Computed values

amorphous Al2O3 with 7.2 OH per nm², bis(acetylacetonato)dioxomolybdenum adsorbed on a full inhibitor layer of bis(dimethylamino)dimethylsilane (bound by SiMe2(NMe2)2 + H* → SiC4H12N* + C2H7N; 1.8 per nm²), 1.11 nm² cell; ωB97M-V//r2SCAN+rVV10 (remark: not checked against measurements; crowded by its periodic images; one patch of a glass that a learned potential made; the slab has a lower form); molecular adsorption energy (negative if bound): -0.86 eV
clean TiN (100) facet, (dimethylamino)dimethyl(3,3,3-trifluoropropyl)silane adsorbed, 1.16 nm² supercell; rev-vdW-DF2//r2SCAN+rVV10 (remark: not checked against measurements); molecular adsorption energy (negative if bound): -1.10 eV
clean ruthenium (0001) surface, bis(ethylcyclopentadienyl)ruthenium adsorbed on a full inhibitor layer of benzoic acid (bound by PhCOOH → C7H5O2* + ½ H2; 1.9 per nm²), 1.57 nm² supercell; optB88-vdW//r2SCAN+rVV10 (remark: not checked against measurements); molecular adsorption energy (negative if bound): -1.12 eV
clean rhodium (111) surface, HfCl4 adsorbed on a full inhibitor layer of butanethiol (bound by BuSH → C4H9S* + ½ H2; 7.0 per nm²), less one molecule per cell,, 0.99 nm² supercell; r2SCAN+rVV10 (remark: not checked against measurements; r2SCAN+rVV10's magnetism here may be an artefact; the reference layer relaxed to a lower form); molecular adsorption energy (negative if bound): -0.38 eV
bare a-HfO₂, tetrakis(dimethylamido)hafnium adsorbed on a full inhibitor layer of aniline (bound by aniline → C6H6N* + H*; 1.7 per nm²), 1.19 nm² supercell; ωB97M-V//r2SCAN+rVV10 (remark: not checked against measurements; one patch of a glass that a learned potential made); molecular adsorption energy (negative if bound): -1.96 eV
bare W(110), W(CO)6 adsorbed on a full inhibitor layer of butanethiol (bound by BuSH → C4H9S* + ½ H2; 6.1 per nm²), 1.48 nm² cell; r2SCAN+rVV10 (remark: not checked against measurements); molecular adsorption energy (negative if bound): -0.33 eV
Co(0001), with a full layer of H in fcc hollows, MoCl5 adsorbed, 0.84 nm² cell; RPBE//r2SCAN+rVV10 (remark: not checked against measurements; a structure isn't fully relaxed; the adsorbed molecule has a nearly broken bond); molecular adsorption energy (negative if bound): 0.71 eV
dehydrated surface of amorphous SiO₂ bearing strained, exposed Si centers and 1.4 free OH groups per square nanometer, tetrakis(dimethylamido)hafnium adsorbed on a full inhibitor layer of aniline (bound by aniline → C6H6N* + H*; 1.4 per nm²), 1.45 nm² supercell; r2SCAN+rVV10 (remark: not checked against measurements; one patch of a glass that a learned potential made; the slab has a lower form); molecular adsorption energy (negative if bound): -1.89 eV
amorphous WO₃ with 4.1 OH/nm² (model of the native oxide on W), H2 adsorbed on a full inhibitor layer of butylphosphonic acid (bound by BuPO3H2 + OH* → PC4H10O3* + H2O; 1.4 per nm²), 1.46 nm² supercell; rev-vdW-DF2//r2SCAN+rVV10 (remark: r2SCAN+rVV10 missed its lab check on layers' densities and losses; one patch of a glass that a learned potential made); molecular adsorption energy (negative if bound): -0.09 eV
bare Cu(111), H2O adsorbed on a full inhibitor layer of 1-hexyne (bound by BuCCH → C6H9* + ½ H2; 6.1 per nm²), 1.48 nm² cell; RPBE//r2SCAN+rVV10 (remark: r2SCAN+rVV10 missed its lab check on layers' densities and losses; includes a rearrangement of the surface); molecular adsorption energy (negative if bound): 0.77 eV
disordered RuO2 layer on Ru(0001), with 3.8 OH per nm² (a model of ruthenium's native oxide), carrying the product of O-H* + MoF6 → O-MoF5* + HF, H2 adsorbed, 1.57 nm² cell; r2SCAN+rVV10 (remark: not checked against measurements; one patch of a glass that a learned potential made; the precursor's own reaction is doubtful); molecular adsorption energy (negative if bound): -0.16 eV
(110) face of silicon in which every outermost atom carries one hydrogen atom, (cyclopentadienyl)tris(dimethylamido)hafnium adsorbed, 1.25 nm² supercell; r2SCAN+rVV10 (remark: not checked against measurements); molecular adsorption energy (negative if bound): -0.60 eV
clean NiAl (110) facet, tetrakis(tert-butoxo)hafnium adsorbed, 0.92 nm² supercell; optB88-vdW//r2SCAN+rVV10 (remark: not checked against measurements; crowded by its periodic images); molecular adsorption energy (negative if bound): -2.10 eV
amorphous Si3N4 with 4.3 NH2 and 4.3 NH per nm², Mo(C6H6)2 adsorbed on a full inhibitor layer of acetylacetone (enol) (bound by Hacac + NH2* → C5H7O2* + NH3; 3.4 per nm²), less one molecule per cell,, 1.16 nm² cell; HSE06-D3(BJ)//r2SCAN+rVV10 (remark: not checked against measurements; a structure isn't fully relaxed; one patch of a glass that a learned potential made; the slab has a lower form); molecular adsorption energy (negative if bound): -0.72 eV
clean (001) surface of C54-TiSi₂, H2O adsorbed on a full inhibitor layer of trimethoxy(propyl)silane (bound by Si(nPr)(OMe)3 → SiC5H13O2* + CH3O*; 1.3 per nm²), 1.57 nm² supercell; rev-vdW-DF2//r2SCAN+rVV10 (remark: r2SCAN+rVV10 missed its lab check on layers' densities and losses; the slab has a lower form); molecular adsorption energy (negative if bound): -0.81 eV
amorphous MoO₃ with 4.1 OH/nm² (model of the native oxide on Mo), HfCl4 adsorbed on a full inhibitor layer of bis(dimethylamino)dimethylsilane (bound by SiMe2(NMe2)2 + H* → SiC4H12N* + C2H7N; 2.0 per nm²), less one molecule per cell,, 1.46 nm² supercell; r2SCAN+rVV10 (remark: not checked against measurements; one patch of a glass that a learned potential made); molecular adsorption energy (negative if bound): -1.18 eV